First-principles data

## Mo1 Nb2 Se8 W1 in Pm, +1% biaxial strain in the (001) plane
r²SCAN+D3(BJ) results
density of states within about 0.4 eV of the Fermi level: 0.377 states/eV per atom
energy relative to the unstrained cell: 2.431 meV/atom
mean in-plane stress, positive in tension: 2.084 GPa

## Fe2 Ga1 La1 in P63/mmc, no spin
DFT-PBEsol results
density of states within about 0.4 eV of the Fermi level: 1.273 states/eV per atom
energy relative to the ferromagnetic start: 80.67 meV per Fe atom

## Ag2 Ge3 Hg1 Yb3 in Imm2
hybrid DFT (HSE06) results
density of states within about 0.4 eV of the Fermi level: 0.552 states/eV per atom

## In3 O6 V1 in R3, spins ferromagnetic
DFT-PBEsol results
remark: doubtful: the average over energy may be far from the value at the Fermi level itself, and can even change the other way
density of states within about 0.4 eV of the Fermi level: 0.367 states/eV per atom

## Pd3 V1 in Pm-3m, spins parallel
DFT (r2SCAN) results
density of states within about 0.4 eV of the Fermi level: 0.929 states/eV per atom
spin polarisation near the Fermi level: 50.14 %
largest spin moment on one atom: 1.619 μB

## C14H14N4Se6 in P-1
PBEsol+D3(BJ) results
density of states within about 0.4 eV of the Fermi level: 0.136 states/eV per atom

## Mn2 Pt3 Zn1 in P-3m1, on the lattice of Mn2Co3Zn
DFT (r2SCAN) results
density of states within about 0.4 eV of the Fermi level: 0.432 states/eV per atom
spin polarisation near the Fermi level: -33.95 %
largest spin moment on one atom: 3.826 μB

## Nb4Rh4As3P in Pm
hybrid DFT (HSE06) results
density of states within about 0.4 eV of the Fermi level: 0.427 states/eV per atom

## Co2 Sn3 in P-4c2
DFT (LDA) results
density of states within about 0.4 eV of the Fermi level: 0.760 states/eV per atom

## Al6 Cr6 Mn1 in Immm, on the lattice of MnCr6Ga6
LDA (VWN) results
density of states within about 0.4 eV of the Fermi level: 0.871 states/eV per atom
largest spin moment on one atom: 3.214 μB

## Fe3 In4 in C2/m
DFT (r2SCAN) results
density of states within about 0.4 eV of the Fermi level: 0.589 states/eV per atom
largest spin moment on one atom: 2.705 μB

## Zr4S2Se5Te in P3m1
HSE06+D3(BJ) results
density of states within about 0.4 eV of the Fermi level: 0.147 states/eV per atom

## Cr2 N1 in Pbcn
LDA+U+SOC results
density of states within about 0.4 eV of the Fermi level: 1.094 states/eV per atom

## Nb7C2N5 in Immm, Immm order with 43% unlike pairs
DFT (r2SCAN) results
density of states within about 0.4 eV of the Fermi level: 0.415 states/eV per atom
energy relative to the Immm order with 48% unlike pairs: 1.243 meV/atom

## In4Ga2N3As3 in P3m1
DFT (r2SCAN) results
density of states within about 0.4 eV of the Fermi level: 0.120 states/eV per atom

## Pd2 Pu1 Si2 in I4/mmm, +1.6% biaxial strain in the (110) plane
LDA+SOC results
density of states within about 0.4 eV of the Fermi level: 1.348 states/eV per atom
largest spin moment on one atom: 4.455 μB
largest orbital moment on one atom, in size: 2.795 μB